First-principles data

YbCu4Al8 (Immm), neutral Cu-on-Al antisite (14-fold site), 26-atom cell; r²SCAN (remark: doubtful); density of states within about 0.4 eV of the Fermi energy 0.690 states/eV per atom
4Hb-Se₂Ta (P6₃/mmc, No. 194), Al substituting for Ta (site 1 of 2), 1 of 12 replaced; SCAN+rVV10; density of states within about 0.4 eV of the Fermi energy 0.505 states/eV per atom
Pb₆S₅ (C2/m, No. 12), In substituting for Pb (site 2 of 2), 1 of 18 replaced; PBEsol; density of states within about 0.4 eV of the Fermi energy 0.235 states/eV per atom
PtPd8Sn2 (Immm); LDA; density of states within about 0.4 eV of the Fermi energy 0.617 states/eV per atom
1T-HfTe₂, Cd substituting for Hf, 1 of 9 replaced; HISS; density of states within about 0.4 eV of the Fermi energy 0.238 states/eV per atom
Ge₂IrMg₄Rh (P6̄m2, No. 187), Si substituting for Ge (next to 3 Ir), 1 of 8 replaced; EV93 (remark: doubtful); density of states within about 0.4 eV of the Fermi energy 0.263 states/eV per atom
Mo₄Nb₂W (R3m, No. 160), vanadium substituting for Mo (next to 4 Mo and 4 Nb), 1 of 16 replaced; r²SCAN+rVV10; density of states within about 0.4 eV of the Fermi energy 0.515 states/eV per atom
Si₄Y₃ (Cmcm, No. 63), neutral Y self-interstitial, 28-atom host supercell; r²SCAN; density of states within about 0.4 eV of the Fermi energy 0.399 states/eV per atom